Calculations on monoclinic intermetallic CuAgAl12 (space group C2/m) with GAM (remark: doubtful: it includes the strain energy of another functional's geometry) yield a formation energy referenced to the R-3m phases of AgAl6 and CuAl6 of 4.387 meV per atom. Calculations on Pb substituting for Sb (4-fold site) in BaPd2Sb2 (space group P4/nmm) (1 in 12) with DFT (r2SCAN) yield a substitution energy of 0.42 eV. Calculations on tetragonal titanium vanadium silicide (Ti2VSi2) (space group P4/mbm) with DFT (r2SCAN) yield an electronic DOS in a window of about ±0.2 eV centered on the Fermi energy of 0.495 states/eV per atom. Calculations on the (001) surface of RhNbO4 (space group P2/c) (12.8 Å film) with DFT (PBEsol) yield a surface formation energy of 1.56 J m-2. With AM05, we obtain for a neutral Pt vacancy in BaPtN (space group P42/mmc) (24-atom cell, from the pure elements) (remark: doubtful: it includes the strain energy of another functional's geometry) a ΔE_f of 2.55 eV. Calculations on the (11-20) surface plane of trigonal potassium lithium lutetium antimonide (KLi2LuSb2) (space group P-3m1) (4.6 Å thick film) with HSEsol yield a conduction band minimum below the vacuum level of 2.51 eV. Calculations on a neutral Mg antisite on the In site (next to 12 In) in cubic intermetallic MgIn7 (space group Fm-3m) (32-atom supercell) with DFT (r2SCAN) (remark: doubtful) yield an electronic DOS in a window of about ±0.4 eV centered on the Fermi energy of 0.471 states/eV per atom. With hybrid DFT (HSE06), we obtain for H replacing O (site 5 of 5) in monoclinic yttrium sesquioxide (space group C2/m) (1-in-18 replacement) a calculated maximum bandgap in the neighbourhood of the Fermi energy of 4.215 eV, a calculated energy of the lowest unoccupied state relative to the highest occupied state of 1.212 eV, a total spin moment m_s of the cell of 1 μB and a largest on-site spin moment of 0.038 μB. In the lab, undoped Y2O3 (cubic, Ia-3) shows a band gap of 5.6 eV.